First-principles data

r2SCAN+U run on CaCdCoF6 in No. 163 finished: occupation n_4d per Cd atom = 10, centre of gravity of the occupied Cd 4d states with respect to the top of the valence band = -6.39 eV, occupation n_3d per Co atom = 7.1, centre of gravity of the occupied Co 3d states with respect to the top of the valence band = -2.04 eV, occupation n_2p per F atom = 5.8, centre of gravity of the occupied F 2p states with respect to the top of the valence band = -3.49 eV
r²SCAN run on SrPt2ZnIn in I-4m2 finished: occupation n_5p per In atom = 2.4, centre of gravity of the occupied In 5p states with respect to the Fermi energy = -3.51 eV
r²SCAN run on Lu2O3 in No. 206 finished: occupation n_5d per Lu atom = 1.2, centre of gravity of the occupied Lu 5d states with respect to the top of the valence band = -2.62 eV, occupation n_4f per Lu atom = 14, centre of gravity of the occupied Lu 4f states with respect to the top of the valence band = -1.64 eV, occupation n_2p per O atom = 4.9, centre of gravity of the occupied O 2p states with respect to the top of the valence band = -2.09 eV
r2SCAN+rVV10 run on CsRhTe2 in R-3m finished: occupation n_5p per Te atom = 4.4, centre of gravity of the occupied Te 5p states with respect to the top of the valence band = -2.83 eV